crystal & theory & remark & energy required to break the bond at T = 0 K [eV] \\
\hline
gas-phase dissociation MnMe(CO)4 → Mn(CO)4 + CH3 & r2SCAN-D4//ωB97X-D3(BJ) & not checked against measurements; a ground state's spin is unsure & 2.05 \\